First-principles data

| crystal | case | method | remark | result |
|---|---|---|---|---|
| Al–N bond cleavage in Al(NH2)2(NH3)-NHAl(NH2)2(NH3) (a cluster model of AlN) by HF in aqueous solution | plus 3 explicit H2O, etchant conc. 1 M, route beginning with attachment of the incoming group to the metal | ωB97M-V/C-PCM//B3LYP-D4 | this method missed its lab check; the metal has fewer neighbors than in many solids, so may react far more easily than its film; the metal may hold too few waters; ωB97M-V's barriers on metals are below measured ones; forms with a further bridge, which can be much lower, were left out | Gibbs free energy barrier at 25 °C (largest rise from the reactants or any preceding minimum) 52.5 kJ mol⁻¹; log10 of the reaction rate per bond in 1/s from the Eyring equation at 25 °C with 1 M etchant 3.6 |
| bare monoclinic ZrO2(-111) | reaction TiCl3* → TiCl2* + Cl* (further dissociation; following TiCl4 → TiCl3* + Cl*; the grafted Ti is bonded to two O of the surface), 1.33 nm² slab cell | rev-vdW-DF2//r²SCAN+rVV10 | not checked against measurements | forward activation energy 0.07 eV; energy barrier of the reverse step 0.16 eV |
| amorphous In-Ga-Zn oxide (In:Ga:Zn = 3:2:1) | O atom (bonded to 3 In; 3.97 Å from the defect) at interstitial H (charge -1; as H on metal; nearest metals In at 1.9 Å, In at 2.2 Å, In at 2.7 Å, In at 2.8 Å and Ga at 2.9 Å) | DFT (r2SCAN) | such values missed their lab check; a learned potential made the glass; usually not the lowest form at this charge | ¹⁷O quadrupolar coupling constant C_Q 4.43 MHz; quadrupole asymmetry parameter η 0.46 |
| dissociation step *Mo(CH2CHCHCH2)(CH2CHCCH2) → *Mo(CH2CHCHCH2) + *CH2CHCCH2 on O/Mo(110) with 8.0 O atoms per nm² already on the surface | simulation cell of 1.12 nm² in the surface plane | harmonic transition-state theory on r²SCAN+rVV10//rev-vdW-DF2 | the same calculation in rev-vdW-DF2 missed its lab check on clean surfaces' barriers; the layer rearranges into a higher form than its reference, and a lower one may exist; DFT didn't follow the whole path | log10(kf/s⁻¹) at 200 °C -1.7; log10(kf/s⁻¹) at 300 °C 0.9; log10(kf/s⁻¹) at 400 °C 2.8; log10 kb (s⁻¹ per site, unit coverages) at 300 °C 0.8 |